DFT results

Calculations on LiNbIrAl (#111) (-0.8% biaxial strain in the (100) plane) with PET-MAD-S 1.6 (machine-learned potential) yield an E(ε) − E(0) of 0.893 meV per atom and a half-trace of the in-plane stress tensor (compression negative) of -1.174 GPa. Calculations on V7Co (Pm-3) with MACE-MPA-0 (machine-learned potential) yield a v_L (polycrystal) of 5.746 km/s, a speed of sound (shear waves, polycrystal) of 2.729 km/s and a Debye temperature from elastic constants of 391.2 K. With r²SCAN, we obtain for SrMoO3 (Imma) a longest O–X distance (X = first-shell neighbor) of 1.986 angstrom. Calculations on FeNi8Ag2 (#12) with MACE-MPA-0 (machine-learned potential) yield a frequency of the lowest Γ-point optical mode (negative values denote imaginary frequencies) of 101.8 cm-1. With GAM, we obtain for CrFeH (#51) a density of states within about 0.2 eV of the Fermi energy of 0.838 states/eV per atom. With SevenNet-l3i5 (machine-learned potential), we obtain for Nb5Se4 (#87) a heat of formation of -0.68 eV atom⁻¹. With GGA-PBEsol, we obtain for antifluorite Li2Te a density of 3.510 g/cm3, an average nearest-neighbor distance of 2.791 angstrom, a lattice constant a of 6.445 angstrom and an average distance from the Te site to its 8 nearest neighbors of 2.791 angstrom. As measured, it has a density of 3.39 g/cm³ (fluorite, X-ray) and a = 6.5 Å (fluorite, X-ray diffraction). With optPBE-vdW, we obtain for ordered InP0.5As0.25Sb0.25 (#156) (remark: without LO-TO splitting) a highest Γ-point phonon frequency of 291 cm-1. Calculations on Pb7Se3Te4 (#166) (+1.6% uniaxial strain along [0001]) with vdW-DF2 yield an effective mass of electrons of 0.14 m0. With mBEEF, we obtain for YCuS2 (#166) a theoretical energy gap of 2.45 eV. Calculations on cubic ZrCuF6 with r²SCAN yield a cell volume per atom of 16.1 Å^3/atom. Calculations on MoSi2 (#123) with GGA-PBEsol yield a theoretical energy gap of 0.00 eV.